GGA-PBE run on Ga2AlSbAs2 (Imm2), (010) surface, 8.3 Å film (remark: doubtful: it includes the strain energy of another functional's geometry) finished: specific surface energy = 0.55 J/m²
EAM (force field) run on W4Re (1 0 0) (#12), 6.5 Å thick film finished: specific surface energy = 2.93 J/m²
r²SCAN run on WMo2 (0 1 0) (#12), 8.9 Å thick film (remark: doubtful: it includes the strain energy of another functional's geometry) finished: specific surface energy = 3.22 J/m²
LDA run on tetragonal Cu2HgI4 (1 0 1), 16.7 Å thick film (remark: doubtful: it includes the strain energy of another functional's geometry) finished: specific surface energy = 0.17 J/m²